Computed values

- an O vacancy near the interface of amorphous Al2O3 on amorphous InGaZn4O7, 1.3 Å into the amorphous Al2O3 from interface 2, total charge +1, reaction: H in the O vacancy → the vacancy + H on a nearby anion: HSE06 hybrid DFT (remark: one path at one site in one model; the products have a lower arrangement; not checked against measurements) E_TS − E_FS 0.27 eV, energy change of the reaction (products minus reactants) 1.53 eV
- HfCp2Cl2 adsorbed on TiN(111), with a full layer of NH in the places of the next N, coverage 1.08 per nm², intact: r2SCAN+rVV10 (remark: an idealized termination) Bader net charge on the adsorbed molecule or its fragments -0.01 e, change in surface work function due to the adsorbate 0.52 eV
- amorphous HfO2 with 6.7×10¹⁴ OH/cm², reaction Hf(NEtMe)4 → HfC12H32N4(H)* (in which the surface's O-H bond parts, with what it took from the surface in brackets; Hf(NEtMe)4 = tetrakis(ethylmethylamido)hafnium) at a full inhibitor layer of bis(dimethylamino)dimethylsilane (bound by SiMe2(NMe2)2 + H* → SiC4H12N* + C2H7N; 1.7 per nm²), 1.19 nm² cell: r2SCAN+rVV10 (remark: not checked against measurements; a product has no bond to the surface, and might desorb; one patch of a glass that a learned potential made) reaction energy to the adsorbed products, relative to the separated reactants -0.72 eV
- reaction of Si(OH)2F-H with F⁻ in water that breaks the Si–H bond, 3 further explicit waters, etchant at 1 mol/L, associative path: ωB97M-V/SMD//B3LYP-D4 (remark: this method missed its lab check) ΔG(separated reactants → product complex) at 25 °C -88.3 kJ mol⁻¹
- 4H-SiC, B at an interstitial site (B_i), 4H polytype, charge 0, spin 1/2, about Cs symmetry, nucleus: Si with 3 C at 1.86 to 1.87 Å and 1 B at 1.87 Å, 2.88 Å from the atom with the most spin: r2SCAN on HSE06 geometries (remark: this charge is never the stable one; the isotropic part lacks core polarization) isotropic hyperfine interaction with the ²⁹Si nucleus -135 MHz, anisotropic ²⁹Si hyperfine constant b (A∥ = a + 2b) -12.8 MHz
- vinyltrimethylsilane adsorbed on α-cristobalite SiO2(101) with 4.9 single silanols per nm², coverage 0.61 per nm², intact: rev-vdW-DF2//r2SCAN+rVV10 (remark: the same calculation in r2SCAN+rVV10 missed its lab check) ΔE_ads (negative means binding) -0.56 eV
- B + Ge system (two neutral atoms in free space), lowest electronic state found, relative to the separate atoms: scalar-relativistic ωB97M-V (remark: not checked against measurements) interaction energy ΔE_int at 1.4 Å 2.767 eV, interaction energy ΔE_int at 1.5 Å 0.583 eV, interaction energy ΔE_int at 1.6 Å -1.080 eV
- Hf3Si2 (P4/mbm), r2SCAN structure: DFT (PBEsol) ρλ along the a axis at constant λ 15.7 ×10⁻¹⁶ Ω m², ρ₀λ product along c (constant mean free path approximation) 11.1 ×10⁻¹⁶ Ω m², resistivity-mean free path product ρλ in the constant-λ approximation (from the orientationally averaged conductivity) 13.8 ×10⁻¹⁶ Ω m²
- surface decomposition of CoI2* to CoI* + I* on the Si termination of CoSi2(111): RPBE//rev-vdW-DF2 (remark: this method puts whole depositions too far uphill) ΔE_rxn (species adsorbed separately) -0.11 eV
- B2 adsorbed on Ni-terminated δ-Ni2Si(100) (axes b < a < c): rev-vdW-DF2 nearest-neighbour B_ads–Si_surf distance 1.96 Å, nearest-neighbour B_ads–Ni_surf distance 1.94 Å, B–B bond distance in the adsorbate 1.58 Å
- reaction RuCp2* → Ru(cyclo[CCHCHCHCH])(Cp)* + H* on Ru(0001) precovered with 7.5 NH per nm², 1.59 nm² cell: rev-vdW-DF2 (remark: this method missed its lab check on clean surfaces' barriers; any barrier to entering the layer is left out) E_TS − E(gas-phase reactant) -0.26 eV
- antipolar orthorhombic (Pbca) HfO2 with La on 6.25% of the cation sites, Gd on 6.25% of the cation sites and compensating vacancies on 3.12% of the O sites, stress-free, one quasi-random Hf28La2Gd2O62 cell: HSE06 on r2SCAN+rVV10 geometries (remark: not checked against measurements) energy above the polar orthorhombic phase (Pca2_1) -3.7 meV per formula unit
- Al1 Ti1 (No. 123), shear displacement of 1/6[11-2] across the (111) slip plane, under 3% tensile strain along the plane's normal, counting the work against that constant stress: r2SCAN meta-GGA magnitude of the slip displacement vector 1.647 Å
- hydroxylated monoclinic ZrO2(-111), with 4.5 bridging OH per nm², reaction O-H* + HfCl4 → O-HfCl3* + HCl at a full inhibitor layer of trimethoxy(propyl)silane (bound by Si(nPr)(OMe)3 + H* → SiC5H13O2* + CH4O; 2.3 per nm²), 1.33 nm² cell, gas at 10 Pa: transition-state theory on r2SCAN+rVV10 (remark: not checked against measurements; other bonds change too; with estimated vibrations) log₁₀ of the net reaction rate per surface site (s⁻¹) at 150 °C, side reactions ignored -8.9, log₁₀ of the net reaction rate per surface site (s⁻¹) at 250 °C, side reactions ignored -7.4, log₁₀ of the net reaction rate per surface site (s⁻¹) at 350 °C, side reactions ignored -6.4
- H-free amorphous silicon oxycarbide with 9 at.% C (Si42C10O64 model), one triplet O2 molecule, at one cell's bottleneck, in a ring of 9 Si and 9 O atoms, centred 2.45 Å from the nearest atom of the undisturbed glass, closest contact O to O 2.53 Å, at the transition state: r2SCAN+rVV10 (remark: the glass is a bond-switching model; the search can miss sites where the gas takes an electron or reacts) overall charge on the molecule by Bader partitioning -0.02 e, fraction of the gas-phase spin moment remaining localized on the molecule 0.99, intramolecular bond distance 1.223 Å, largest single-atom displacement of the glass network 0.18 Å, strain energy E_strain of the host glass 0.08 eV
- gas-phase reaction Sr(C5Me5)2 + NH3 → Sr(C5Me5)(NH2) + C5Me5H: ωB97M-V//PBE0-D3(BJ) (remark: not checked against measurements; the saddle lies below the separated products; the barrier from the reactants' complex may be much higher) ΔH‡ (298 K), one step, relative to separated reactants 63.3 kJ mol⁻¹, ΔG^‡ at 298 K, 1 bar for one step, referenced to isolated reactants 109 kJ mol⁻¹, ΔG^‡ at 500 K, 1 bar for one step, referenced to isolated reactants 140 kJ mol⁻¹, ΔG^‡ at 700 K, 1 bar for one step, referenced to isolated reactants 170 kJ mol⁻¹